First-principles data

Li<sub>2</sub>ZrBr<sub>4</sub>Cl<sub>2</sub> (Fddd); DFT (r2SCAN); formation energy per atom -1.8 eV/atom
ZrBrCl (Pnma); DFT-PBE; formation energy per atom -1.5 eV/atom
manganese nickel indium germanide (MnNi<sub>6</sub>In<sub>2</sub>Ge<sub>4</sub>) (P6/mmm); DFT-PBE; formation energy per atom -0.2 eV/atom
NaSbO3 (C2/m); optB86b-vdW; formation energy per atom -1.7 eV/atom
MnVO2F4 (P1); r2SCAN+U; formation energy per atom -2.6 eV/atom
CH<sub>3</sub>BF<sub>2</sub> (P2<sub>1</sub>/m); r2SCAN+D4; formation energy per atom -1.3 eV/atom
cesium thallium iodide (Cs<sub>2</sub>Tl<sub>7</sub>I<sub>9</sub>) (C2/m); DFT-PBE; formation energy per atom -0.8 eV/atom
potassium silver selenide (K<sub>2</sub>Ag<sub>4</sub>Se<sub>3</sub>) (C2/m); hybrid DFT (HSE06); formation energy per atom -0.6 eV/atom
intermetallic Sc<sub>5</sub>ZnGa<sub>2</sub> (R-3m); DFT (r2SCAN); formation energy per atom -0.4 eV/atom
gold scandium oxide (AuScO<sub>2</sub>) (R-3m); r2SCANh; formation energy per atom -2.5 eV/atom
intermetallic NdNiGa<sub>2</sub> (Cmmm); DFT-PBE; formation energy per atom -0.6 eV/atom
NbTc2Si (Fm-3m); DFT (r2SCAN); formation energy per atom -0.5 eV/atom
MnFeCoGe (F-43m); DFT (r2SCAN); formation energy per atom -0.1 eV/atom
IrPSe (Pmn2<sub>1</sub>); DFT (r2SCAN); formation energy per atom -0.7 eV/atom
Li2GeO3 (P21/c); DFT-PBEsol; formation energy per atom -2.0 eV/atom
tantalum rhodium silicide (Ta<sub>3</sub>Rh<sub>2</sub>Si<sub>3</sub>) (Cmcm); DFT-PBE; formation energy per atom -0.7 eV/atom